Simulation summary

Calculations on monolayer HfSSe on monolayer HfSe$_{2}$, S-Hf-Se from the bottom, in the stacking halfway between AbC AbC and AbC BcA (sites labeled bottom to top, uppercase for anions and lowercase for cations, strained to the same lattice parameter) with HSE06-D3(BJ) on r²SCAN+rVV10 geometries (remark: not checked against measurements; sensitive to the layer spacing, which this method didn't relax) yield a stacking energy relative to AbC AbC of 37.59 meV per unit cell.

With rev-vdW-DF2, we obtain for a SnS$_{2}$-supported HfSSe layer (Se-Hf-S upward) in AbC CaB registry (sites labeled bottom to top, uppercase for anions and lowercase for cations, strained to the same lattice parameter) (remark: not checked against measurements; sensitive to the choice of valence shells) a stacking energy relative to AbC AbC of 84.87 meV per unit cell and an interlayer distance between facing atomic planes of 3.652 angstrom.

With rev-vdW-DF2, we obtain for a parallel bilayer of CdBr2 in AbC CaB stacking (anion positions in capital letters, lowest atomic plane first) (remark: not checked against measurements; sensitive to the choice of valence shells) a stacking energy relative to AbC AbC of 61.71 meV per unit cell and an interlayer distance between facing atomic planes of 3.819 angstrom.

Calculations on a bilayer of PtSSe (Se-Pt-S from the bottom) on SnS2 midway between AbC AbC and AbC BcA stacking (sites lettered from the bottom, anions in capitals, strained to a common lattice) with rev-vdW-DF2 (remark: not checked against measurements; sensitive to the choice of valence shells) yield a stacking energy relative to AbC AbC of 19.03 meV per unit cell and an interlayer distance between facing atomic planes of 3.077 angstrom.

With r²SCAN+rVV10, we obtain for a bilayer of PtSSe (Se-Pt-S from the bottom) on ZrS2 with its upper layer shifted 1/6 of the cell's long diagonal from AbC CaB stacking (sites lettered from the bottom, anions in capitals, strained to a common lattice, AbC AbC is at 1/3) (remark: not checked against measurements) a stacking energy relative to AbC AbC of 53.51 meV per unit cell, an interlayer distance between facing atomic planes of 3.417 angstrom and a change in electrostatic potential from the bottom vacuum to the top vacuum of -607.8 mV.

Calculations on a bilayer of ZrSSe (Se-Zr-S from the bottom) on PtSe2 with its upper layer shifted 5/6 of the cell's long diagonal from AbC CaB stacking (sites lettered from the bottom, anions in capitals, strained to a common lattice, AbC AbC is at 1/3) with r²SCAN+rVV10 (remark: not checked against measurements) yield a stacking energy relative to AbC AbC of 63.77 meV per unit cell, an interlayer distance between facing atomic planes of 3.490 angstrom and a change in electrostatic potential from the bottom vacuum to the top vacuum of -25.5 mV.

With r²SCAN+rVV10, we obtain for the PtSSe/PtS$_{2}$ heterobilayer (PtSSe on top, Se-Pt-S from the bottom) with the top layer slid 5/12 of the long cell diagonal from AbC CaB stacking (lateral sites named A, B, C from below, anions in upper case, cations in lower case, layers strained to a common in-plane lattice, AbC AbC at 1/3) (remark: not checked against measurements) a stacking energy relative to AbC AbC of 14.08 meV per unit cell, an interlayer distance between facing atomic planes of 3.062 angstrom and a change in electrostatic potential from the bottom vacuum to the top vacuum of -567.6 mV.

Calculations on a bilayer of PtSSe (S-Pt-Se from the bottom) in AbC CaB stacking (anion positions in capital letters, lowest atomic plane first) with optB86b-vdW (remark: not checked against measurements; sensitive to the choice of valence shells) yield a stacking energy relative to AbC AbC of 132.80 meV per unit cell and an interlayer distance between facing atomic planes of 3.641 angstrom.

With DFT-LDA, we obtain for a parallel bilayer of CdCl2 on ZrSe2 in AbC CaB stacking (sites lettered from the bottom, anions in capitals, strained to a common lattice) (remark: not checked against measurements) a stacking energy relative to AbC AbC of 57.47 meV per unit cell, an interlayer distance between facing atomic planes of 3.547 angstrom and a change in electrostatic potential from the bottom vacuum to the top vacuum of 114.3 mV.

Calculations on a bilayer of BiTeI (Te-Bi-I from the bottom) midway between AbC AbC and AbC BcA stacking (anion positions in capital letters, lowest atomic plane first) with optB86b-vdW (remark: not checked against measurements; sensitive to the choice of valence shells) yield a stacking energy relative to AbC AbC of 26.42 meV per unit cell and an interlayer distance between facing atomic planes of 3.356 angstrom.

With optB86b-vdW, we obtain for CdCl$_{2}$ on HfSe$_{2}$, parallel, at the midpoint between AbC AbC and AbC BcA stacking (sites labeled bottom to top, uppercase for anions and lowercase for cations, strained to the same lattice parameter) (remark: not checked against measurements; sensitive to the choice of valence shells) a stacking energy relative to AbC AbC of 17.61 meV per unit cell and an interlayer distance between facing atomic planes of 3.181 angstrom.

Calculations on monolayer SnSSe on monolayer SnSe$_{2}$, Se-Sn-S from the bottom, in the stacking halfway between AbC AbC and AbC BcA (sites labeled bottom to top, uppercase for anions and lowercase for cations, strained to the same lattice parameter) with rev-vdW-DF2 (remark: not checked against measurements; sensitive to the choice of valence shells) yield a stacking energy relative to AbC AbC of 31.76 meV per unit cell and an interlayer distance between facing atomic planes of 3.164 angstrom.

With rev-vdW-DF2, we obtain for a bilayer of HfSSe (Se-Hf-S from the bottom) on HfSSe (S-Hf-Se from the bottom) in AbC CaB stacking (anion positions in capital letters, lowest atomic plane first) (remark: not checked against measurements; sensitive to the choice of valence shells) a stacking energy relative to AbC AbC of 84.68 meV per unit cell and an interlayer distance between facing atomic planes of 3.644 angstrom.